Computed values

Crystal, Space group, Case, Functional, Result
ScSb, No. 216, -, HSE06+D3, static dielectric constant κ 10.8
Bi₂PTe₃Br₃, No. 157, (0001) surface plane, r²SCAN+rVV10, surface formation energy 0.17 J/m2
TlAlO₃, No. 62, (121) surface plane, r2SCAN meta-GGA, VBM depth below vacuum 6.71 eV
CuMn₃Te₄, No. 215, -, r2SCAN meta-GGA, magnetization M 1.75 μB per atom